DFT results

Crystal & Symmetry & Case & Theory & Remark & Result \\
\hline
indium monophosphide & F$\bar{4}$3m & Cu substituting for In at the In core of a 30° Shockley partial, Burgers vector 1/6⟨112⟩, line along ⟨110⟩, glide plane (111), core structure: glide set, with its core atoms paired along the line, one defect per 16.7 Å of line & dielectric-dependent r2SCAN hybrid on r2SCAN geometries & the same calculation in r2SCAN missed its lab check in Si & binding energy to the dislocation, positive if they attract, Fermi level 65% of the way up the gap, charge 0 at the core and -2 in the bulk 1.29 eV \\
carborundum & P6$_{3}$mc & P_C at the Si-core 90° Shockley partial in the basal plane, 4H polytype, Burgers vector 1/3⟨1-100⟩, line along ⟨11-20⟩, glide plane (0001), core structure: glide set, with the single-period reconstruction, one defect per 12.3 Å of line & HSE06 on r2SCAN geometries & the same calculation in r2SCAN missed its lab check in Si & E$_{b}$ to the dislocation (E$_{b}$ > 0 attractive), E$_{F}$ − E$_{VBM}$ = 0.76 eV 1.63 eV; E$_{b}$ to the dislocation (E$_{b}$ > 0 attractive), E$_{F}$ − E$_{VBM}$ = 2.61 eV 1.63 eV \\
Si & Fd-3m & Nb on Si's site at the Frank partial of interstitial type, Burgers vector 1/3⟨111⟩, line along ⟨110⟩, fault plane (111), core structure: 5/7 ring, with every atom fourfold, one defect per 15.4 Å of line & r2SCAN meta-GGA & this method missed its lab check & E$_{b}$ to the dislocation (q = 0, E$_{b}$ > 0 attractive) 2.17 eV \\
gallium monoarsenide & F$\bar{4}$3m & undissociated screw dislocation with interstitial Zn at its core,, Burgers vector 1/2⟨110⟩, line along ⟨110⟩, core structure: glide set, reconstructed with a double period, one defect per 16.0 Å of line & HSE06 on r2SCAN geometries & the same calculation in r2SCAN missed its lab check in Si & E$_{b}$ to the dislocation (E$_{b}$ > 0 attractive), E$_{F}$ − E$_{VBM}$ = 0.17 eV 1.14 eV; E$_{b}$ to the dislocation (E$_{b}$ > 0 attractive), E$_{F}$ − E$_{VBM}$ = 1.16 eV 2.37 eV \\
gallium mononitride & P6$_{3}$mc & Cu replacing Ga at a screw-type threading dislocation with a c-type Burgers vector, Burgers vector b = [0001], ξ ∥ [0001], most stable core structure found, defect spacing of 10.4 Å along the dislocation line & dielectric-dependent r2SCAN hybrid on r2SCAN geometries & the same calculation in r2SCAN missed its lab check in Si & segregation energy from the bulk (charge state -1) to the dislocation core (charge state +1), Fermi level at mid-gap, sign chosen so that positive means attraction 3.23 eV \\
zinc monoxide & P6$_{3}$mc & V_Zn at the c-type threading screw dislocation, Burgers vector b = [0001], ξ ∥ [0001], most stable core structure found, defect spacing of 10.4 Å along the dislocation line & HSE06 on r2SCAN geometries & the same calculation in r2SCAN missed its lab check in Si & segregation energy from the bulk (charge state -2) to the dislocation core (charge state 0), Fermi level at mid-gap, sign chosen so that positive means attraction 3.78 eV; E$_{b}$ to the dislocation (q = 0, E$_{b}$ > 0 attractive) 4.74 eV; E$_{b}$ to the dislocation (q = -1, E$_{b}$ > 0 attractive) 3.16 eV; E$_{b}$ to the dislocation (q = -2, E$_{b}$ > 0 attractive) 1.99 eV \\
zinc telluride & F$\bar{4}$3m & Na substituting for Zn at the Zn core of a 30° Shockley partial, Burgers vector 1/6⟨112⟩, line along ⟨110⟩, glide plane (111), core structure: glide set, unreconstructed, one defect per 17.3 Å of line & HSE06 on r2SCAN geometries & the same calculation in r2SCAN missed its lab check in Si; includes the potential of a charged line, which depends on the cell & E$_{b}$ to the dislocation (q = -1, E$_{b}$ > 0 attractive) 0.95 eV \\
germanium & Fd$\bar{3}$m & platinum replacing germanium at the Shockley partial of 90° character, Burgers vector 1/6⟨112⟩, line along ⟨110⟩, glide plane (111), core structure: glide set, with the single-period reconstruction, one defect per 16.1 Å of line & r2SCAN meta-GGA & this method missed its lab check in Si; the clean core has a lower form, which was corrected for & E$_{b}$ to the dislocation (E$_{b}$ > 0 attractive), E$_{F}$ − E$_{VBM}$ = 0.02 eV 1.18 eV; E$_{b}$ to the dislocation (E$_{b}$ > 0 attractive), E$_{F}$ − E$_{VBM}$ = 0.25 eV 1.21 eV \\
gallium(III) antimonide & F$\bar{4}$3m & Zn interstitial at the Sb-core 90° Shockley partial dislocation, Burgers vector 1/6⟨112⟩, line along ⟨110⟩, glide plane (111), core structure: glide set, with the double-period reconstruction, one defect per 17.3 Å of line & r2SCAN meta-GGA & this method missed its lab check in Si; the core shifts or is rebuilt, so it depends on the defects' spacing; includes the potential of a charged line, which depends on the cell & segregation energy from the bulk (charge state 0) to the dislocation core (charge state -2), Fermi level at mid-gap, sign chosen so that positive means attraction 1.20 eV \\
GaP & F-43m & interstitial Ni at the perfect screw dislocation, Burgers vector 1/2⟨110⟩, line along ⟨110⟩, core structure: glide set, reconstructed with a double period, one defect per 15.4 Å of line & HSE06 on r2SCAN geometries & the same calculation in r2SCAN missed its lab check in Si & E$_{b}$ to the dislocation (E$_{b}$ > 0 attractive), E$_{F}$ − E$_{VBM}$ = 0.4 eV 0.92 eV; E$_{b}$ to the dislocation (E$_{b}$ > 0 attractive), E$_{F}$ − E$_{VBM}$ = 1.74 eV 1.49 eV \\